Simulation summary

Task: estimate the transition-state theory on r²SCAN+rVV10 result for the reaction [C3H2N2]H* + Ru(EtCp)2 → [C3H2N2]Ru(EtCp)* + EtCpH (Ru(EtCp)2 = bis(ethylcyclopentadienyl)ruthenium) at a full inhibitor layer of imidazole (bound by imidazole → C3H3N2* + ½ H2; 6.1 per nm²), less one molecule per cell, on bare Cu(111) surface (supercell area 1.48 nm², p$_{gas}$ = 10 Pa) (remark: not checked against measurements; a higher saddle may lie on the way; a spectator ligand has slipped on or left its metal; an unconfirmed saddle; with estimated vibrations).
Answer: log10 of the attempt frequency for reaction from the adsorbed state in s⁻¹ at 250 °C 13.9 and log10 k$_{fwd}$ (k$_{fwd}$ in s⁻¹, adsorbed reactant) at 250 °C -20.6

Q: What does HSE06-D3(BJ)//r²SCAN+rVV10 give for the reaction O-H* + Hf(NMe2)4 → O-Hf(NMe2)3* + HNMe2 (Hf(NMe2)4 = tetrakis(dimethylamido)hafnium) at a full inhibitor layer of bis(dimethylamino)dimethylsilane (bound by SiMe2(NMe2)2 + H* → SiC4H12N* + C2H7N; 2.8 per nm²), less one molecule per cell, on OH-covered wurtzite CoO(0001) (5.7 bridging OH/nm²) as a model for the native oxide on Co (1.40 nm² surface unit cell) (remark: not checked against measurements)?
A: The reaction energy to the adsorbed products, relative to the separated reactants is -0.31 eV and the net reaction energy with reactants and products at infinite separation is -0.54 eV.

Q: What does rev-vdW-DF2//r²SCAN+rVV10 give for the reaction Co(CO)2* + H2 → Co(CO)(H2)* + CO on amorphous SiO2 with 4.1 OH per nm², carrying the product of O-H* + CoCp(CO)2 → O-Co(CO)2* + CpH (1.45 nm² cell) (remark: not checked against measurements; one patch of a glass that a learned potential made; the precursor's own reaction is doubtful; the slab has a lower form)?
A: The reaction energy to the adsorbed products, relative to the separated reactants is 1.24 eV, the net reaction energy with reactants and products at infinite separation is 1.44 eV and the reaction energy for desorption of the gaseous product is 0.20 eV.

Task: estimate the rev-vdW-DF2//r²SCAN+rVV10 result for RuO4 adsorbed on H-covered Ru(0001) (1 ML, fcc sites) (1.01 nm² surface unit cell) (remark: not checked against measurements; a lower, reacted state exists; includes a rearrangement of the surface).
Answer: ΔE$_{ads}$ for the molecularly adsorbed state (negative = stable) -0.68 eV

Q: What does transition-state theory on r²SCAN+rVV10 give for the reaction O-H* + MoO2Cl2 → O-MoO2Cl* + HCl at a full inhibitor layer of butylphosphonic acid (bound by BuPO3H2 + OH* → PC4H10O3* + H2O; 1.4 per nm²) on a-WO$_3$ with 4.1 OH/nm² (W native oxide model) (supercell area 1.46 nm², p$_{gas}$ = 10 Pa) (remark: not checked against measurements; one patch of a glass that a learned potential made; with estimated vibrations)?
A: The E$_a$ for desorption of the gaseous product (Arrhenius, 400 °C) is 0.36 eV, the log10 of the prefactor of desorption of the gaseous product in s⁻¹ at 400 °C is 15.7 and the log10 of the desorption rate constant of the gaseous product in s⁻¹ at 400 °C is 13.0.

Q: What does rev-vdW-DF2//r²SCAN+rVV10 give for the reaction [C4H9S]* + ZrCp(NMe2)3 → NMe2* + [C4H9S]Zr(C5H5)(NMe2)2 (ZrCp(NMe2)3 = (cyclopentadienyl)tris(dimethylamido)zirconium) at a full inhibitor layer of butanethiol (bound by BuSH → C4H9S* + ½ H2; 5.6 per nm²), less one molecule per cell, on clean (100)-oriented TiN surface (1.78 nm² surface unit cell) (remark: not checked against measurements; from a constrained structure, not a true saddle; its electronic state is in doubt; the reference layer relaxed to a lower form)?
A: The E$_a$ from the adsorbed state is 4.91 eV.

Task: estimate the transition-state theory on optB88-vdW//r²SCAN+rVV10 result for tetrakis(dimethylamido)hafnium adsorbed on a full inhibitor layer of isopropanol (bound by iPrOH + OH* → C3H7O* + H2O; 5.0 per nm²) on amorphous HfO$_2$ with 6.7 OH/nm² (supercell area 1.19 nm², p$_{gas}$ = 10 Pa) (remark: not checked against measurements; one patch of a glass that a learned potential made; with estimated vibrations).
Answer: log10 of the equilibrium site occupancy (fraction of sites) by the intact molecule at 250 °C, neglecting reactions -6.5

Task: estimate the r²SCAN+rVV10 result for the reaction MoOCl3* + H2 → MoHOCl2* + HCl on O-MoOCl$_3$*-bearing amorphous TiO$_2$ surface with 4.1 OH per nm², made by O-H* + MoOCl$_4$ → O-MoOCl$_3$* + HCl (1.46 nm² surface unit cell) (remark: an unconfirmed saddle; one patch of a glass that a learned potential made).
Answer: Bader charge of the reacting Ti atom at the transition state 2.34 e, Bader charge of the reacting Mo atom at the transition state 2.46 e and Bader charge of the reacting Cl atom at the transition state -0.50 e

Task: estimate the transition-state theory on HSE06-D3(BJ)//r²SCAN+rVV10 result for the reaction MoOCl3* + H2 → MoHOCl2* + HCl on O-MoOCl$_3$*-bearing amorphous Ta$_2$O$_5$ surface with 4.7 OH per nm², made by O-H* + MoOCl$_4$ → O-MoOCl$_3$* + HCl (supercell area 1.27 nm², p$_{gas}$ = 10 Pa) (remark: not checked against measurements; a lower path may exist; one patch of a glass that a learned potential made; the precursor's own reaction is doubtful; the slab has a lower form).
Answer: activation energy of the reaction from the adsorbed state, from the local Arrhenius slope at 250 °C 1.03 eV, log10 k$_{fwd}$ (k$_{fwd}$ in s⁻¹, adsorbed reactant) at 250 °C 0.5, base-10 logarithm of the reverse rate coefficient in s⁻¹ at 250 °C 7.0 and log10 of the reaction probability per impingement at T = 250 °C -12.3

Q: What does transition-state theory on HSE06-D3(BJ)//r²SCAN+rVV10 give for the reaction O-H* + RuO4 → O-RuO3(OH)* on hydroxylated rutile SnO$_2$(110) surface, terminal OH density 4.7 nm⁻² and bridging OH density 4.7 nm⁻² (supercell area 1.29 nm², p$_{gas}$ = 10 Pa) (remark: r2SCAN+rVV10 missed its lab check on sticking probabilities; includes a surface proton's move; sensitive to the slab's thickness; the product is barely a minimum)?
A: The base-10 logarithm of the reverse rate coefficient in s⁻¹ at 250 °C is 12.8.

Task: estimate the transition-state theory on optB88-vdW//r²SCAN+rVV10 (no better than guessing on published processes) result for the initial uptake of bis(cyclopentadienyl)dimethylhafnium with no inhibitor on bare cobalt(0001) versus amorphous SiO$_2$, OH coverage 4.1 nm⁻² (gas-phase precursor at a pressure of 10 Pa) (remark: r2SCAN+rVV10 missed its lab check on sticking probabilities; first steps on ideal surfaces, not a film's selectivity; one patch of a glass that a learned potential made; the slab has a lower form; this approach missed its lab check on selectivity; uptake on Co(0001) may be too high).
Answer: log10 of the uptake rate ratio of Co(0001) to SiO$_2$ at 150 °C 0.0, log10 of the uptake rate ratio of Co(0001) to SiO$_2$ at 250 °C 0.0 and log10 of the uptake rate ratio of Co(0001) to SiO$_2$ at 350 °C -0.2

Task: estimate the transition-state theory on ωB97M-V//r²SCAN+rVV10 result for the reaction Ru(chd)(CO)2* + H2 → Ru(chd)(CO)(H2)* + CO on amorphous Al2O3 with 7.2 OH per nm², carrying the product of Ru(chd)(CO)3 → Ru(chd)(CO)2* + CO (1.11 nm² cell, gas at 10 Pa) (remark: not checked against measurements; one patch of a glass that a learned potential made; the ligand could probably leave far faster unaided; the slab has a lower form).
Answer: lg(r$_{net}$ / s⁻¹) per site, competing pathways excluded, T = 150 °C -13.4, lg(r$_{net}$ / s⁻¹) per site, competing pathways excluded, T = 250 °C -9.8, lg(r$_{net}$ / s⁻¹) per site, competing pathways excluded, T = 350 °C -7.4 and lg(r$_{net}$ / s⁻¹) per site, competing pathways excluded, T = 450 °C -5.6

Q: What does r²SCAN+rVV10 give for the reaction N-H* + RuCp2 → N-Ru(C5H5)* + CpH (RuCp2 = bis(cyclopentadienyl)ruthenium) on β-phase Si$_3$N$_4$ (0001) facet with areal densities [Si-H] = 6.0 nm⁻² and [NH] = 6.0 nm⁻² (1.50 nm² surface unit cell) (remark: not checked against measurements; other bonds change too; the gaseous product is hardly bound there)?
A: The reaction energy to the adsorbed products, relative to the separated reactants is 2.35 eV.

Task: estimate the transition-state theory on r²SCAN+rVV10 result for the reaction [C8H17O3P]H* + MoCl5 → [C8H17O3P]MoCl4* + HCl at a full inhibitor layer of octylphosphonic acid (bound by OctPO3H2 → PC8H18O3* + ½ H2; 5.9 per nm²) on bare Mo(110) surface (supercell area 1.54 nm², p$_{gas}$ = 10 Pa) (remark: not checked against measurements; from a constrained structure, not a true saddle; the adsorbed precursor is ionized, so this holds only at about one per cell; the final products' energy is unknown; with estimated vibrations).
Answer: lg(r$_{net}$ / s⁻¹) per site, competing pathways excluded, T = 250 °C -64.7, lg(r$_{net}$ / s⁻¹) per site, competing pathways excluded, T = 400 °C -50.6 and lg(r$_{net}$ / s⁻¹) per site, competing pathways excluded, T = 550 °C -41.5

Q: What does transition-state theory on r²SCAN+rVV10 give for the reaction Ru(tmm)(CO)3 → C7H5O3Ru* + H* (by C-H scission; Ru(tmm)(CO)3 = tricarbonyl(trimethylenemethane)ruthenium) at a full inhibitor layer of butylphosphonic acid (bound by BuPO3H2 → PC4H10O3* + ½ H2; 4.8 per nm²), less one molecule per cell, on bare Pt(111) surface (supercell area 1.67 nm², p$_{gas}$ = 10 Pa) (remark: not checked against measurements; an unconfirmed saddle; the reference layer relaxed to a lower form; with estimated vibrations)?
A: The activation energy of the reaction from the adsorbed state, from the local Arrhenius slope at 250 °C is 1.08 eV, the log10 of the attempt frequency for reaction from the adsorbed state in s⁻¹ at 250 °C is 11.8, the log10 k$_{fwd}$ (k$_{fwd}$ in s⁻¹, adsorbed reactant) at 250 °C is 1.4, the base-10 logarithm of the reverse rate coefficient in s⁻¹ at 250 °C is -7.6 and the log10 of the reaction probability per impingement at T = 250 °C is -9.9.

Q: What does transition-state theory on r²SCAN+rVV10 give for (1-ethyl-1,4-cyclohexadiene)(ethylbenzene)ruthenium adsorbed on amorphous Si$_2$N$_2$O substrate exposing 1.7 NH$_2$, 3.4 OH and 3.4 NH sites per square nanometer (1.18 nm² surface unit cell) (remark: not checked against measurements; one patch of a glass that a learned potential made; the slab has a lower form)?
A: The Arrhenius E$_{des}$ for intact molecular desorption at 250 °C is 0.87 eV, the log10(A$_{des}$ / s⁻¹) for molecular desorption at 250 °C is 18.2, the log10(k$_{des}$/s⁻¹) for molecular desorption at 150 °C is 7.9, the log10(k$_{des}$/s⁻¹) for molecular desorption at 250 °C is 9.9, the log10(k$_{des}$/s⁻¹) for molecular desorption at 350 °C is 11.2 and the log10(k$_{des}$/s⁻¹) for molecular desorption at 450 °C is 12.1.